Ni4CaAsP2 [#123] by DFT-PBEsol => V/N 13.6 Å3/atom
NiTaSi [#216] by MACE-MPA-0 (machine-learned potential) => speed of sound (longitudinal, polycrystalline) 5.869 km/s, isotropic aggregate VS 2.869 km/s, Debye temperature ΘD from the average sound velocity 389.9 K
ordered Si1.5Ge0.5C [#44] by DFT-r2SCAN (remark: without LO-TO splitting) => highest phonon wavenumber at q = 0 (without LO–TO splitting) 741 cm^-1
TeSe2 [C2], +1.6% uniaxial strain along [010] by rVV10 (remark: doubtful: it relaxed to a cell whose proportions differ from the given one's by over 8%; without LO-TO splitting) => highest phonon wavenumber at q = 0 (without LO–TO splitting) 168 cm^-1